DFT results

Calculations on the (100) surface of Co2Pd2Ni3 (Imm2) (3.9 Å film) with r2SCAN yield a mean distance to the nearest neighbour of 2.398 Å, a distance between the film's outermost nuclei of 2.732 Å and a shortest distance between two atoms of 2.272 Å.

Calculations on the (110) surface of Hf3TaRh2 (P4/mmm) (4.6 Å film) with r2SCAN yield a mean distance to the nearest neighbour of 2.655 Å, a distance between the film's outermost nuclei of 2.423 Å and a shortest distance between two atoms of 2.633 Å.

Calculations on the CsI2Br (001) surface (Pnma) (14.5 Å film) with r2SCAN yield a mean distance to the nearest neighbour of 3.047 Å, a distance between the film's outermost nuclei of 14.68 Å and a shortest distance between two atoms of 2.790 Å.

Calculations on the (110) surface plane of Ir-Pt compound Ir3Pt (P4/mmm) (7.7 Å film) with r2SCAN yield a mean distance to the nearest neighbour of 2.646 Å, a distance between the film's outermost nuclei of 5.760 Å and a shortest distance between two atoms of 2.614 Å.